DFT results

| compound | symmetry | system | theory | formation energy at the VBM for charge state +1 [eV] | formation energy at the VBM for charge state -1 [eV] |
|---|---|---|---|---|---|
| CdCu2GeSTe3 | Cm, monoclinic | substitutional fluorine impurity at the sulfur site, in the growth that favours it most | r²SCAN+rVV10 with HSE06 band edges | 1.34 | 2.00 |